Q: What does DFT-PBEsol give for MgLa$_{2}$O$_{4}$ (I4/mmm, #139) (+1.6% isotropic strain within the (001) plane)?
A: The electron effective mass m* is 0.55 m₀.

Q: What does SCAN give for PbGe$_{2}$SiO$_{8}$ (P2, #3) (at the lattice parameters of SnGe$_{2}$SiO$_{8}$)?
A: The electron effective mass m* is 0.22 m₀.

Q: What does DFT (LDA) give for GaS (R$\bar{3}$m, #166)?
A: The electron effective mass m* is 0.47 m₀.

Task: estimate the DFT (LDA) result for LiHTaNbO$_{6}$ (R3, #146) (remark: doubtful).
Answer: electron effective mass m* 1.91 m₀

Task: estimate the DFT-PBEsol result for La4Y2O9 (C2/m) (-2.25% biaxial strain in the (001) plane, other dimensions held).
Answer: electron effective mass m* 1.24 m₀

Q: What does DFT-PBE give for GeSiN2O (Cm)?
A: The electron effective mass m* is 0.45 m₀.

Task: estimate the DFT-PBEsol result for a sheet of TeI (both in-plane lattice constants changed by -0.75%).
Answer: electron effective mass m* 0.19 m₀

Q: What does PBE+D3 give for Sb$_{4}$S$_{4}$BrI$_{3}$ (Pm, #6) (+1% uniaxial deformation along [001], cell otherwise fixed)?
A: The electron effective mass m* is 0.34 m₀.

Q: What does DFT-r2SCAN give for Ba2Ca3As2O2 (I4/mmm)?
A: The electron effective mass m* is 0.57 m₀.

Task: estimate the DFT-PBEsol result for a sheet of WMoTe$_{4}$ (both in-plane lattice constants changed by -1%) (remark: doubtful).
Answer: electron effective mass m* 0.97 m₀

Q: What does GLLB-SC give for a sheet of PtSe2 (-2.4% uniaxial strain in its plane, at right angles to a shortest lattice vector) (remark: doubtful)?
A: The electron effective mass m* is 0.30 m₀.

Task: estimate the BLYP result for Li$_{3}$PbGaTe$_{4}$ (P$\bar{4}$3m, #215) (remark: doubtful: the gap is so narrow that the bands may be inverted).
Answer: electron effective mass m* 0.25 m₀

Task: estimate the r2SCAN+D3(BJ) result for antifluorite Li$_{2}$S (Fm$\bar{3}$m, #225).
Answer: electron effective mass m* 0.39 m₀

Task: estimate the PBE+U result for a sheet of CrOBr (both in-plane lattice constants changed by +1.5%).
Answer: electron effective mass m* 1.01 m₀

Task: estimate the r2SCAN+D3(BJ) result for wurtzite CuCl (P6$_{3}$mc, #186) (uniaxially strained by +1.6% along [1$\bar{1}$00]).
Answer: electron effective mass m* 0.27 m₀
Measurements on unstrained CuCl (phase not stated) find an electron mass of 0.43 m_e (derived from exciton-electron collision model and exciton reduced mass 0.39, H-band luminescence shift).

Task: estimate the DFT-r2SCAN result for BaCaHf$_{2}$O$_{6}$ (Pm, #6).
Answer: electron effective mass m* 0.58 m₀